Calculated properties

With DFT (PBEsol), we obtain for Sr$_{4}$Ga$_{10}$Sn$_{13}$ (space group I$\bar{4}$3m) a bulk modulus of 47 GPa.
Calculations on Ba5Au(PO4)3 (space group P63/m) with DFT (r2SCAN) yield a net moment of 0.00 μB/atom.